First-principles data

When trigonal SrMgAg2Zn2 (P-3m1) is calculated with PET-OMat-S (machine-learned potential), the elastic modulus C44 is 15.87 GPa, the Voigt-Reuss-Hill Poisson ratio ν_VRH is 0.308, the longitudinal sound velocity vl (polycrystalline) is 3.529 km/s, the isotropic aggregate VS is 1.859 km/s and the Debye temperature ΘD from the average sound velocity is 219.9 K.
When AgV2Ga4 (I4/mmm) is calculated with PET-OMAD-S (machine-learned potential) (remark: doubtful: the cell is unstable against strain in DFT), the elastic modulus C44 is 47.49 GPa and the Voigt-Reuss-Hill Poisson ratio ν_VRH is 0.373.
When tetragonal LaAu5Zn (I-4m2) is calculated with PET-OMat-S (machine-learned potential), the elastic modulus C44 is 15.73 GPa and the Voigt-Reuss-Hill Poisson ratio ν_VRH is 0.416.
We ran PET-OMat-S (machine-learned potential) on trigonal Mg2Cd3HgS6 (P3m1) and found that its elastic modulus C44 is 15.32 GPa, its Voigt-Reuss-Hill Poisson ratio ν_VRH is 0.351, its longitudinal sound velocity vl (polycrystalline) is 4.235 km/s, its isotropic aggregate VS is 2.029 km/s and its Debye temperature ΘD from the average sound velocity is 231.5 K.